IrWO5 in Amm2, no. 38 by MACE-MPA-0 (machine-learned potential) -> K_0 159 GPa
Ruddlesden-Popper Ba2PbO4 in I4/mmm, no. 139 by PET-OMat-S (machine-learned potential) -> wavenumber of the lowest-lying optical phonon at the Brillouin zone centre (negative if imaginary) 59.41 1/cm
Pt2ZnCoO4 in P2/m, no. 10 by DFT-PBEsol -> average distance from the Zn site to its 6 nearest neighbors 2.014 Å
TiTaNi2Al4 in Pmm2, +0.75% shear strain between [001] and [010] by DFT-PBEsol -> density of states at the Fermi energy 0.658 states/eV per atom, energy difference ΔE with respect to the unstrained lattice 0.059 meV per atom, shear stress component 0.183 GPa